Q: What does rev-vdW-DF2 give for Mo((CH3)3CN)2 adsorbed on Mo(110) (remark: this method missed its lab check; a ligand is bound by another atom than usual)?
A: The formation energy (reference phases: Mo(s), CH4(g), NH3(g), H2(g)) is 2.88 eV.

Q: What does r²SCAN+rVV10//rev-vdW-DF2 give for the SiH2Cl adsorbate on Ru(0001) (remark: the same calculation in rev-vdW-DF2 missed its lab check; some starts fell apart, so it may be short-lived)?
A: The formation energy E_f with respect to gaseous SiH4, HCl and H2 is -3.72 eV.

Task: estimate the HSE06 (relaxed in HSE06) result for the F_O defect in amorphous InGaZnO4 with a low mass density of 5.53 g cm⁻³ (O site, original bond lengths 1.98 Å (Zn) and 2.15, 2.40, 2.40 Å (In), Fermi energy at the CBM, relative to ½F2 and ½O2) (remark: a learned potential made the glass; not checked against measurements; one site in one model).
Answer: formation energy in charge state +1 -1.53 eV and formation energy in charge state -1 -0.30 eV

Task: estimate the HISS result for a +2 charged peroxide defect (self-trapped holes) in amorphous indium gallium zinc oxide (In:Ga:Zn = 2:1:2) (in a few-Å radius around an O site at the VB edge (original nearest neighbors In 2.02 Å, In 2.08 Å, Zn 2.14 Å), E_F at the CB edge, perfect film as reference) (remark: a learned potential made the glass; not checked against measurements, and a related check on crystals missed; one site in one model; includes a lasting rearrangement of the glass).
Answer: formation energy in charge state +2 3.70 eV

Q: What does r²SCAN+rVV10//rev-vdW-DF2 give for the RhF2 adsorbate on Rh(111) (remark: the same calculation in rev-vdW-DF2 missed its lab check; the slab's lower magnetic state isn't used)?
A: The formation energy with Rh(s), HF(g) and H2(g) as reference states is 0.60 eV.